Relaxed structures from a DFT study of the aqueous cleavage of the Ga-Sb bond of Ga(OH)2(H2O)-SbH2 (a cluster model of GaSb) by acid hydrolysis with H3O⁺; 3 further explicit waters, hydrolysis

They can include metastable forms and fragments. Learned potentials proposed many of the starting structures.

An intermediate (1 Ga, 15 H, 7 O and 1 Sb atoms, charge +1, singlet), relaxed in B3LYP-D4 in a continuum of water:
24
pbc="F F F"
O -1.302 -1.233 -0.896
Ga -0.109 0.124 -1.226
O -1.648 1.432 -1.493
O 0.485 1.075 0.339
Sb 2.276 -1.943 -0.716
O 0.69 0.623 -2.785
O -1.51 1.591 1.894
O 2.413 0.285 1.941
O -3.093 -0.385 0.952
H 1.5 0.126 -2.968
H -1.398 2.361 -1.636
H -0.28 1.321 0.972
H -2.488 -0.755 0.256
H 3.895 -1.43 -0.56
H 2.301 -2.914 0.687
H 2.639 -3.227 -1.78
H -0.876 -2.074 -0.676
H -2.303 1.433 -0.772
H 1.238 0.711 0.899
H -1.897 2.464 1.723
H 3.281 0.258 1.506
H 2.282 -0.618 2.274
H -3.912 -0.155 0.487
H -2.184 0.931 1.577

The products' complex (1 Ga, 15 H, 7 O and 1 Sb atoms, charge +1, singlet), relaxed in B3LYP-D4 in a continuum of water:
24
pbc="F F F"
O -1.455 0.256 0.969
Ga -1.258 0.689 -0.819
O -2.457 1.476 -1.955
O -1.915 -1.174 -1.534
Sb 0.629 -2.905 0.524
O 2.417 0.438 0.067
O 0.479 0.217 -1.6
O 0.736 1.395 1.981
O -0.389 2.486 -0.217
H -1.625 -0.691 1.088
H -2.449 2.44 -1.862
H -2.878 -1.3 -1.492
H -1.519 -1.932 -1.059
H 2.246 -2.688 -0.012
H 1.015 -4.404 1.27
H 0.93 -2.037 1.972
H 2.737 -0.452 0.285
H 1.945 0.75 0.878
H 1.279 0.288 -0.956
H 0.523 -0.662 -2.013
H 0.762 1.676 2.907
H -0.089 0.853 1.852
H 0.156 2.361 0.601
H 0.18 2.919 -0.875
